compound, symmetry, system, measured, functional, remark, result
VPtS4, "C2/m, monoclinic", -, -, rVV10, -, formation enthalpy -0.69 eV/atom
wurtzite CdS, P63mc, "W substituting for Cd, 1 in 18", "undoped CdS (wurtzite, P63mc): band gap = 2.5 eV (bulk)", HSE06, doubtful, computed widest DOS gap near the Fermi level EF 2.113 eV; total magnetic moment per cell 0.250 Bohr magnetons; largest atomic spin magnetic moment 0.202 Bohr magnetons